## bare Mo(110), surface Mo atom (bonded to 10 Mo, and to N of the adsorbate; 0.1 Å above the adsorbate-free surface's top heavy atom; one of 2 alike) beside intact adsorbed N2, coverage 0.89 per nm²
r2SCAN ΔSCF on r2SCAN+rVV10 geometries results
Mo 3d5/2 core-level binding energy relative to EF (calibrated against one experimental peak): 227.95 eV
EB(Mo 3d5/2) − EB(substrate Mo 3d5/2): 0.05 eV
Mo 3d5/2 initial-state shift vs. the substrate line: 0.19 eV
ΔBE_final(Mo 3d5/2) vs. substrate peak: -0.14 eV